First-principles data

SrAu$_4$ZnIn [I-4m2] by r2SCAN -> mean atomic volume 20.2 Å³ per atom
Ga$_3$AlN$_4$ [R3m], (11-20) slab, 6.3 Å thick film by HSE06 -> theoretical VBM–CBM gap 3.00 eV; vs observed: Al0.25Ga0.75N (alloy): optical gap 4.2 eV (film, nanostructure, 10 K, approximate absorption edge, waveguide layer in GaN quantum dot heterostructure, photoluminescence excitation)
Ti2VSi3 [Amm2], (010) surface, 7.5 Å film by BLYP -> near-Fermi-level density of states (DOS, window half-width ≈ 0.2 eV) 0.719 states/eV per atom
Ti$_2$Pt$_3$Se$_{10}$ [C2/m], sheet, layer count 2 by EV93 -> theoretical VBM–CBM gap 0.22 eV
VCoNi$_3$Si$_7$ [Amm2], As substituting for Si (site 3 of 5), site fraction 1/14 by LDA (remark: doubtful: it includes the strain energy of another functional's geometry) -> substitution energy E$_{sub}$ 0.90 eV
Bi$_2$Se$_2$ClI [P3m1], Ti substituting for Bi (6-fold site), site fraction 1/8 by LDA -> total spin magnetic moment of the cell 1.001 μ_B, max. atomic spin moment m$_s$ 0.822 μ_B
Ti$_4$TaN$_4$ [I4/m], Hf substituting for Ti, site fraction 1/16 by SCAN+rVV10 -> near-Fermi-level density of states (DOS, window half-width ≈ 0.4 eV) 0.382 states/eV per atom
MgH$_2$OCl$_2$ [Pnma], Se substituting for Cl (4-fold site), dopant: Se, 6.25% by DD-RSH-CAM -> total spin magnetic moment of the cell 1 μ_B, max. atomic spin moment m$_s$ 0.556 μ_B